compound & symmetry & functional & reflectance (450 nm) [%] & reflectance (550 nm) [%] & reflectance (633 nm) [%] & reflectance (650 nm) [%] \\
\hline
Y4AlGe4 & No. 12 & r2SCAN & 46 & 50 & 46 & 46 \\
Mg8Pd2Si & No. 12 & r2SCAN & 70 & 69 & 68 & 68 \\
ThPt2Si2 & No. 129 & r2SCAN & 44 & 48 & 49 & 48 \\
Mn2FeAl & P4mm & r2SCAN & 55 & 51 & 57 & 57 \\
ScIr2Al & Fm-3m & r2SCAN & 32 & 61 & 61 & 60 \\
RhZn5 & No. 189 & r2SCAN & 44 & 51 & 63 & 64 \\
SrAuGa2Sn & Imm2 & r2SCAN & 56 & 54 & 58 & 59 \\
Ag2Zn & C2/c & r2SCAN & 79 & 85 & 89 & 90 \\
SrCaSn6 & R-3m & r2SCAN & 70 & 71 & 72 & 72 \\
V2ZnC & No. 160 & r2SCAN & 50 & 54 & 51 & 53 \\
NiSnGe & No. 216 & r2SCAN & 57 & 65 & 66 & 64 \\
NiCu2Sn4 & C2/m & r2SCAN & 67 & 66 & 69 & 69 \\